Calculated properties

H-covered Ge(001)-2×1, reaction SiH2Cl2(g) + H* → SiHCl2* + H2(g) (exchange with a surface group; the two bonds swap partners) at a surface Ge atom, 2.56 nm² cell; r2SCAN+rVV10; transition-state interatomic distance of the Si–Ge bond made in the reaction: 2.75 Å; TS distance between the two H atoms that become bonded: 1.22 Å; d(Si–H) at the TS (bond cleaved): 1.64 Å; d(Ge–H) at the TS (bond cleaved): 1.82 Å; lower bound on the magnitude of the imaginary frequency at the transition state: 1048 1/cm
bare Si(001)-2×1 surface, reaction Si3H8(g) → SiH(SiH3)2* + H* (dissociative adsorption) at neighbouring atoms of two dimers in one row (bare Ge and bare Ge), lateral cell area of 2.36 nm²; r2SCAN+rVV10; transition-state interatomic distance of the Si–Ge bond made in the reaction: 2.91 Å; transition-state interatomic distance of the H–Ge bond made in the reaction: 1.91 Å; d(Si–H) at the TS (bond cleaved): 1.66 Å; lower bound on the magnitude of the imaginary frequency at the transition state: 127 1/cm